hybrid DFT (HSE06) gives Cd incorporated on the Zr sublattice (CdZr) in ordered Hf0.5Zr0.5O2 in P2_1 (ordered alloy) (remark: this charge state isn't settled) a Cd–O nearest-neighbour bond length for charge +2 of 2.15 Å, an off-center distance of the Cd dopant, charge state +2 of 0.34 Å, a Cd–O nearest-neighbour bond length for charge +1 of 2.11 Å, an off-center distance of the Cd dopant, charge state +1 of 0.11 Å, a Cd–O nearest-neighbour bond length for charge 0 of 2.14 Å and an off-center distance of the Cd dopant, charge state 0 of 0.09 Å.

DD-RSH-CAM predicts that Cd incorporated on the Zr sublattice (CdZr) in orthorhombic lead zirconate has a Cd–O nearest-neighbour bond length for charge 0 of 2.22 Å, an off-center distance of the Cd dopant, charge state 0 of 0.21 Å, a Cd–O nearest-neighbour bond length for charge -2 of 2.17 Å and an off-center distance of the Cd dopant, charge state -2 of 0.15 Å.